RbZrFeAs₂ (I4̄m2), spins ferromagnetic
functional: r²SCAN
net magnetization: 0.60 μB per atom

Fe₇Sn₄ (P6̄m2)
functional: LDA
net magnetization: 1.29 μB per atom

ScV₂N₂I (P6̄m2)
functional: GGA-PBE
net magnetization: 0.12 μB per atom

Na₂LiCoF₆ (P2₁/c)
functional: PBE+U
net magnetization: 0.00 μB per atom

VNb₂TaO₈ (Pm), +6.75% shear strain between [010] and [100]
functional: GGA-PBEsol
net magnetization: 0.21 μB per atom

PtSnReS6 (P3m1)
functional: GGA-PBE
net magnetization: 0.09 μB per atom

ReWS2Se2 (P-6m2)
functional: PBE+D3(BJ)
net magnetization: 0.08 μB per atom

thiospinel CuCr₂S₄, at 1.5 GPa
functional: GGA-PBEsol
net magnetization: 0.72 μB per atom
experimental value: CuCr2S4 (spinel, Fd-3m) at ambient pressure: saturation moment per atom = 0.71 μB